First-principles data

Within RPBE//r2SCAN+rVV10, InGaZnO₄ (amorphous, OH-terminated, rearranged) with Cl substituted for OH at an areal density of 1.7 nm⁻² (1.16 nm² cell) (remark: one patch of a glass that a learned potential made) is found to have a shift of the vacuum level from the unmodified surface (against the potential deep in the slab) of 0.63 eV. Within r2SCAN+rVV10, HBr adsorbed on bare Cu(111) (coverage 1.14 per nm², intact) (remark: this method missed its lab check; at best metastable, as a reacted form is lower in r2SCAN+rVV10) is found to have an adsorption energy (negative if bound) of -0.31 eV. the transition state of the gas-phase ligand exchange Ir(Me-amd)(CO)2 + BH3 → IrH(CO)2 + BH2N(C(CH3)(NCH3))(CH3) (singlet path, step 2 of 2; Me-amd: N,N'-dimethylacetamidinate) was studied in ωB97X-D3(BJ), where its B-N distance (bond that the reaction forms) equals 1.52 Å and its B-N Mayer bond order (bond that the reaction forms) equals 0.97. The point defect As_O in monoclinic HfO₂ [P2₁/c, monoclinic] (on the O site with 4 Hf neighbours at a mean 2.20 Å, net spin 0 μB at charge +5 and 1 μB at charge +4, in a metastable form at charge +5) was studied in HISS (remark: it has rearranged away from the named sites; one charge is never the lowest (negative U); an unsure charge correction; the host also self-traps holes; such values missed their lab check), where its vertical emission energy if radiative (hole capture at charge +4) equals 0.21 eV and its vertical photoionization energy (hole release from charge +5) equals 5.17 eV. interstitial F in amorphous In-Ga-Zn oxide (In:Ga:Zn = 2:1:1) (charge -1, as a fluoride ion, with F bonded to Ga at 2.03 Å, In at 2.31 Å, Zn at 2.32 Å) was studied in r2SCAN (remark: a learned potential made the glass), where its highest harmonic wavenumber of the defect's atoms, with the host held equals 348 cm-1 and its Bader charge of that F equals -0.81 e. Within rev-vdW-DF2, Mo(NMe2)4 adsorbed on bare W(110) (coverage 0.88 per nm², reacted: split into MoC8H22N4 (on W) and 2 × H (on W), 3 C-H bonds opened and 1 Mo-H bond formed) (remark: the same calculation in r2SCAN+rVV10 missed its lab check; other products may be lower) is found to have a reactive adsorption energy from the gas (negative if exothermic) of -6.16 eV. Within r2SCAN on HSE06 geometries, the point defect Cl_C in diamond (C) (charge +2, spin 1/2, about C3v symmetry) is found to have a net spin on all the C atoms of 0.81 electrons and a net spin on all the Cl atoms of 0.19 electrons. Within r2SCAN, diffusion of the Al self-interstitial along the metastable form of the coincidence interface of IrAl(110) with O-terminated α-quartz SiO2(0001) (matched at 10:6 surface cells, rotated by 0°, SiO2 strained by 1.4% and -0.6%) (remark: this method missed its lab check; an idealized interface; the clean interface may be only metastable) is found to have a segregation energy from the same defect in bulk IrAl (negative if bound) of -10.84 eV. Within r2SCAN+rVV10, the reaction Si-O + NH3 → Si-NH2 + H-O of one molecule with one Si-O bond in amorphous SiO2 of ordinary density, built by bond switching (at one 1.62 Å bond picked as typical, with the attacked Si bonded to 4 O, and the leaving O to 2 Si at an angle of 157° to the bond) (remark: the glass is a bond-switching model) is found to have a theoretical gap of the cell at Γ (before the molecule comes) of 6.28 eV, a theoretical gap of the cell at Γ (with the molecule beside it, before it reacts) of 4.86 eV, a theoretical gap of the cell at Γ (at the transition state) of 5.04 eV and a theoretical gap of the cell at Γ (in the product) of 4.90 eV. SiH3OC(CH3)(CHC(CH3)(O)) adsorbed on Ru/Si-terminated CsCl-type RuSi(110) was studied in rev-vdW-DF2 (remark: this method missed its lab check; a lower, chelated state may have been missed), where its adsorption energy (negative if bound) equals -2.21 eV and its formation energy (against CH4(g), H2O(g), SiH4(g) and H2(g)) equals 2.93 eV. (1-ethyl-1,4-cyclohexadiene)(ethylbenzene)ruthenium adsorbed on a full inhibitor layer of butylphosphonic acid (bound by BuPO3H2 → PC4H10O3* + ½ H2; 5.7 per nm²) on clean Ru(0001) (1.57 nm² cell) was studied in rev-vdW-DF2//r2SCAN+rVV10 (remark: not checked against measurements; crowded by its periodic images; the reference layer relaxed to a lower form), where its molecular adsorption energy (negative if bound) equals -0.69 eV. Within r2SCAN ΔSCF on r2SCAN+rVV10 geometries, an F atom (bonded to Al of the surface; accepting an H bond from F, accepting 2 H bonds from N) of reacted F2 (split into HF (with H from the slab, with no bond to the surface) and F (on Al)) on AlN(0001), with NH2 on three in four of the top Al atoms and NH3 on the rest (coverage 1.00 per nm²) (remark: its lab check passed, but had no case like this; the slab has an unscreened polarization field; the slab's own field lowers the top's lines by roughly 0.55 eV against the substrate's; other products may be lower) is found to have a core-level F 1s binding energy (from the vacuum level of the adsorbate-free surface, calibrated to one measured line) of 689.65 eV. Within r2SCAN ΔSCF on r2SCAN+rVV10 geometries, a Zr atom (bonded to 4 O) of gaseous tetrakis(tert-butoxo)zirconium (Zr(OtBu)4) (isolated molecule) (remark: its lab check passed, but lacked some of these elements; its calibration, in a metal, may not carry over; less sure for a transition metal in a compound) is found to have a core-level Zr 3d5/2 binding energy (from the vacuum level, calibrated to one measured line) of 186.44 eV. Within ωB97M-V//ωB97X-D3(BJ), gaseous BCl2(NH3) (name: amminedichloroboron) (remark: not checked against measurements; spin-contaminated) is found to have a vertical electron affinity of 0.07 eV. CH₃C(NH)NH₂* → CH₃C(N)NH₂* + H* on Al/Co-terminated CoAl(110) was studied in rev-vdW-DF2 (remark: not checked against measurements), where its reaction energy (each species adsorbed separately) equals -0.87 eV. A Zn atom (bonded to 4 O; to 5 O without the defect; 2.66 Å from the defect) at an O vacancy (charge +2; the missing O was bonded to 2 In and 2 Zn; nearest metals Zn at 2.2 Å, Zn at 2.7 Å, In at 2.9 Å, Ga at 3.1 Å and Ga at 3.1 Å) in amorphous In-Ga-Zn-O (In:Ga:Zn = 3:1:1) was studied in r2SCAN (remark: such values missed their lab check; a learned potential made the glass), where its quadrupole coupling C_Q of ⁶⁷Zn equals 11.1 MHz and its field-gradient asymmetry η equals 0.49. Within r2SCAN+rVV10 on rev-vdW-DF2 geometries, an ordered monolayer of the phosphonic acid C11H23O3P (R-PO(OH)2 → RPO3H* + H*, R = undec-10-enyl, H* on a surface anion) on clean alpha-Al₂O₃ (0001) (5.11 molecules per nm², 1 per cell) (remark: this kind of calculation missed its lab check; such changes were mostly too negative; protons moved, so the layer isn't quite the equation's product; includes a rearrangement of the surface) is found to have a change in work function on coating (the step in the vacuum level, with no band bending) of 0.39 eV. Within r2SCAN on r2SCAN+rVV10 geometries, one He atom in organosilicate glass (SiCOH) with 25% of its bridges as Si-CH₂-Si (Si₃₂C₁₆O₄₈H₃₂ model) (remark: not checked against measurements; the glass is a bond-switching model) is found to have a barrier to permeation (highest point of the easiest path through the glass, relative to the free gas, median over 5 cells) of 0.24 eV and a barrier to diffusion (highest point of the easiest path through the glass, relative to the lowest site, median over 5 cells) of 0.24 eV. single Fe atom on freestanding 1T-HfSe₂ monolayer with one Se vacancy in the top Se layer (where it lands from below) was studied in r2SCAN+rVV10 (remark: this method missed its lab check), where its height above the sheet's mid-plane equals -1.43 Å. the aqueous cleavage of the B-N bond of B(OH)2-NHBH2 (a cluster model of boron nitride) by water (helped by H3PO4) (3 further explicit waters, etchant at 1 mol/L, associative path) was studied in B3LYP-D4/C-PCM (remark: this method missed its lab check), where its Gibbs energy rise at 25 °C (between the two points that set ωB97M-V's barrier) equals 78.6 kJ/mol. Within binary-encounter-Bethe (BEB) theory on Hartree-Fock orbitals with an ωB97M-V threshold, gaseous SiF(OEt) (name: ethoxofluorosilicon) (remark: not checked against measurements) is found to have a total electron-impact ionization cross section at 12 eV of 0.314 Å², a total electron-impact ionization cross section at 15 eV of 1.01 Å², a total electron-impact ionization cross section at 20 eV of 2.86 Å², a total electron-impact ionization cross section at 30 eV of 6.12 Å², a total electron-impact ionization cross section at 50 eV of 9.10 Å² and a total electron-impact ionization cross section at 70 eV of 9.97 Å². Within r2SCAN-D4/SMD//B3LYP-D4 with no outer waters and a literature proton hydration energy, [BF₃(OH)]⁻ = [BOF₃]²⁻ + H⁺ (aqueous) (remark: the same calculation in ωB97M-V/SMD missed its lab check; the method's mean absolute error on like measurements is 4.0 log units) is found to have a pKa at 25 °C of 28.2. Within transition-state theory on PBE0-D3(BJ), the gas-phase reaction Ru(acac)3 + HF → RuF(acac)2 + Hacac (acac: acetylacetonato) (remark: not checked against measurements; the saddle lies below the separated products; the barrier from the reactants' complex may be much higher) is found to have a log10 of the rate per molecule in s⁻¹ under 100 Pa of the co-reactant (200 °C) of -6.0, a log10 of the rate per molecule in s⁻¹ under 100 Pa of the co-reactant (300 °C) of -4.5 and a log10 of the rate per molecule in s⁻¹ under 100 Pa of the co-reactant (400 °C) of -3.4. gaseous TiBr2 (name: titanium dibromide) was studied in ωB97M-V//ωB97X-D3(BJ) (remark: not checked against measurements), where its adiabatic ionization energy equals 8.11 eV and its vertical electron affinity equals 1.45 eV. Within HSE06, interstitial Fe in beta-Si3N4 [P63/m] (charge +2, spin 2, about Ci symmetry, nucleus: Si with 4 N at 1.72 to 1.78 Å, 3.47 Å from the atom with the most spin, mean of 2 alike, the highest in isotropic coupling's size of 3 such) (remark: the isotropic part lacks core polarization) is found to have a principal ²⁹Si hyperfine value (smallest in size) of -0.28 MHz, a principal ²⁹Si hyperfine value (middle in size) of 0.64 MHz and a principal ²⁹Si hyperfine value (largest in size) of 0.77 MHz. Within PBE0-D3(BJ)/SMD//B3LYP-D4 with no outer waters and a literature proton hydration energy, the loss of H⁺ from the C₅H₁₀NO₄⁺ cation to give neutral C₅H₉NO₄ in water (ligand, in any protonation state: L-glutamate) (remark: the same calculation in ωB97M-V/SMD missed its lab check; the method's mean absolute error on like measurements is 3.8 log units) is found to have a pKa at 25 °C of 2.8. Within PBE0-D3(BJ), the gas-phase reaction ZrCl3(NEt2) → ZrCl2(NEt2) + Cl is found to have a Zr-Cl distance to the leaving ligand in the reactant of 2.358 Å, a total Wiberg-Mayer bond order to the leaving ligand of 0.94, a relaxed force constant of the bond that breaks of 215 N/m, a Bader charge on the leaving ligand in the reactant of -0.65 e and an electronic dissociation energy to unrelaxed fragments of 517 kJ/mol. the gas-phase dissociative electron attachment e⁻ + GeClBr2 → GeClBr + Br⁻ was studied in PBE0-D3(BJ)//ωB97X-D3(BJ) (remark: not checked against measurements), where its thermochemical threshold energy at 0 K equals -1.70 eV. Within rev-vdW-DF2//r2SCAN+rVV10, the reaction SiH3CH3(g) → SiH2CH3* + H* (dissociative adsorption) at the two atoms of one dimer (bare Si and bare Si) on otherwise Br-passivated Si(001)-2×1 surface (2.36 nm² cell) (remark: r2SCAN+rVV10 missed its lab check on barriers) is found to have an activation barrier (from the adsorbed state) of 0.32 eV, a transition-state energy (relative to the separated reactants) of -0.39 eV and a reverse barrier of 1.83 eV. Within r2SCAN+rVV10, the reaction Si-O + H2O → Si-OH + H-O of one molecule with one Si-O bond in amorphous CaMgSi2O6 (at one 1.7 Å bond picked for a low transition state, with the attacked Si bonded to 5 O, and the leaving O to 2 Si at an angle of 126° to the bond, with the molecule beside it, before it reacts) (remark: a learned potential made the glass; other bonds change too) is found to have a Bader charge of the attacked Si of 3.25 e, a Bader charge of the leaving O of -1.60 e, a Bader charge of the molecule's O of -1.40 e and a Bader charge of the transferred H of 0.67 e. Within r2SCAN, an In atom (bonded to 6 O; 2.66 Å from the defect) at interstitial H (charge +1; as a hydroxyl; nearest metals In at 2.7 Å, In at 2.7 Å, Ga at 2.8 Å, In at 2.8 Å and In at 2.9 Å) in amorphous In-Ga-O with In:Ga = 1:1 (remark: such values missed their lab check, which had only other elements; a learned potential made the glass; includes a lasting rearrangement of the glass) is found to have a quadrupole coupling C_Q of ¹¹⁵In of -220 MHz and a field-gradient asymmetry η of 0.83. An O atom (bonded to 1 In and 2 Ga; 3.45 Å from the defect) at an O vacancy (charge +2; the missing O was bonded to 1 In, 1 Ga and 1 Zn; nearest metals In at 2.8 Å, Zn at 2.9 Å, Ga at 3.1 Å, In at 3.3 Å and Ga at 3.5 Å) in amorphous In-Ga-Zn oxide (In:Ga:Zn = 2:3:1) was studied in r2SCAN (remark: not checked against measurements; a learned potential made the glass; includes a lasting rearrangement of the glass; without the cell's charged background, about 0.2 eV higher per unit of positive charge; with the core hole its sign may differ), where its initial-state O 1s binding-energy shift (relative to its element's mean in the defect-free film) equals 0.20 eV and its initial-state O 1s binding-energy shift (relative to the same atom without the defect) equals 0.16 eV.